DFT results

SnGeO$_4$ (No. 88), (001)-oriented surface, 10.7 Å thick film | PBE (remark: doubtful: it includes the strain energy of another functional's geometry) | surface energy σ 0.33 J m-2
Ge$_7$C (No. 156), (11-20)-oriented surface, 3.8 Å thick film | PBEsol | conduction band minimum below the vacuum level 4.37 eV
nickel, (001)-oriented surface, 8.7 Å thick film | PBEsol | DOS within ~0.2 eV of E$_F$ 1.667 states/eV per atom | spin polarization near the Fermi level -80.38 % | maximum site-projected spin moment 0.783 μ_B
TaVN (No. 129) | PET-OMat-S (machine-learned potential) | C$_{44}$ 99.05 GPa | ν (Hill average) 0.291 | polycrystalline P-wave velocity 6.188 km/s | transverse elastic wave velocity in the polycrystal 3.358 km/s | Debye temperature from elastic wave velocities 490.5 K
Ba4ZrTi3O12 (Im-3m) | PET-MAD-S 1.6+D3(BJ) (machine-learned potential) (remark: doubtful: the cell and its end members may not have kept one structure) | E$_{mix}$ (ref. BaTiO$_3$ and BaZrO$_3$, both Pm-3m) 6.628 meV atom⁻¹
PtSn$_4$ (No. 68), (110)-oriented surface, 5.6 Å thick film | WC | DOS within ~0.2 eV of E$_F$ 0.416 states/eV per atom
CoCu (No. 166), (11-20)-oriented surface, 8.6 Å thick film | PBEsol | ⟨d$_{NN}$⟩ 2.389 angstrom | height difference between the highest and lowest nuclei in the film 7.414 angstrom | minimum atomic pair distance r$_{min}$ 2.295 angstrom
rock-salt niobium(IV) carbide, (001)-oriented surface, 4.4 Å thick film | LDA | surface energy σ 1.96 J m-2; vs experiment: NbC (Fm-3m): mean surface energy = 2.35 J/m²